Calculated properties

tetragonal zircon bismuth vanadate by HSE -> computed direct gap Eg^dir 3.74 eV
PaBe13 in Fm-3c by r²SCAN -> density 4.35 g cm⁻³, energy relative to competing phases -83 meV per atom, crystal binding energy relative to isolated atoms 4.11 eV atom⁻¹, DOS at EF 0.30 per eV per atom
MgBeSn2Sb4 in I-4 by r²SCAN+rVV10 -> density 5.09 g cm⁻³, energy relative to competing phases 31 meV per atom, crystal binding energy relative to isolated atoms 3.06 eV atom⁻¹
Sc₄TeS₂ in Cmcm by r²SCAN+rVV10 -> density 4.37 g cm⁻³, energy relative to competing phases 26 meV per atom, crystal binding energy relative to isolated atoms 5.26 eV atom⁻¹, DOS at EF 0.58 per eV per atom
SmInS₃ in Pnma by r²SCAN -> optical dielectric constant 8.45
Ca3Al2Si2 in Immm by r²SCAN -> ΔEf -0.5 eV atom⁻¹
orthorhombic indium monosulfide by HSEsol -> ε(0) 14
Ca₃Ga₂Si₂ in Immm by r²SCAN -> ΔEf -0.6 eV atom⁻¹
Cd8Te7S in P-42m by r²SCAN+rVV10 -> V/N 33 Å3/atom
Y₂CuO₄ in Cmce by r²SCAN+U with the gap of HSE06, with independent particles -> extinction coefficient k of the film at 193 nm 0.27, Re(ñ) of the film at 193 nm 2.24
CdGaSbTe in R3m by r²SCAN's bands fitted to HSE06's (with spin-orbit coupling) -> HSE06+SOC band gap of the bands used 0.59 eV
Y₄ThN₅ in I4/mmm, (112) facet by r²SCAN -> surface energy 1.3 J/m^2
ZrFe₄Al in F4̄3m by phonons alone in PBEsol, with the spins held in order, at 300 K -> electron mean free path due to electron-phonon scattering at 300 K 6.8 nm, ρph(300 K) 17.43 μΩ·cm
ZnBeS₂ in R3m by r²SCAN -> shear modulus G 47 GPa, Young modulus 119 GPa
TiCrAs2 in P-3m1, (10-10) surface by r²SCAN -> WF 5.0 eV
spinel nickel germanate, transition: Néel by HSE06 fit to orders -> θCW (HSE06, fit to magnetic configurations) 13 K; vs observed: Curie-Weiss temperature = 0 K